DFT results

Crystal; Case; Theory; Remark; Result
(100) silicon with a 2×1 dimer reconstruction and every dimer atom singly F-terminated; "etch step (*Si)2(*SiF)CF + HF(g) → (*Si)2CHF + *SiF2 (HF breaking the C-Si dimer bond; C in place of the reacting Si atom), lateral cell size: 1.18 nm²"; r²SCAN+rVV10; not checked against measurements; E_ads of the reactant (negative if bound) -0.43 eV
amorphous SiO2 with 1.4 free OH per nm²; "etch step (*O)SiF3 + HCl(g) → *OH + SiClF3(g) (HCl breaking the last Si-O back bond; once the site has reacted with 2 HF), at the Si that starts bonded to F at 1.56, F at 1.57, F at 1.58 and O at 1.59 Å, whose 1.59 Å bond breaks, 1.45 nm² cell"; rev-vdW-DF2//r²SCAN+rVV10; "not checked against measurements; one patch of a glass that a learned potential made; one site of one small amorphous model; the surface is metastable, as it has a lower form"; "E_ads of the reactant (negative if bound) -0.37 eV; ΔE_rxn with reactants and products at infinite separation 0.52 eV; ΔE (separated reactants → adsorbed products) 0.09 eV; energy required to desorb the volatile reaction product 0.43 eV"